DFT results

With DFT-HSE06, we obtain for the (101) facet of BaCo2N2 (No. 140) (5.0 Å film) (remark: doubtful: it includes the strain energy of another functional's geometry) a surface energy of 0.9 J m-2.
With DFT-HSE06, we obtain for the (110) facet of ordered ScAs0.5Sb0.5 (No. 123) (11.2 Å film) (remark: doubtful: it includes the strain energy of another functional's geometry) a surface energy of 0.5 J m-2.
Calculations on the (100) surface of marcasite-type NiSe2 (Pnnm) (4.8 Å film) with r2SCAN+rVV10 yield a surface energy of 1.0 J m-2.
With SevenNet-0 (machine-learned potential), we obtain for the (001) facet of Au2Cu (No. 139) (22.9 Å film) a surface energy of 0.7 J m-2.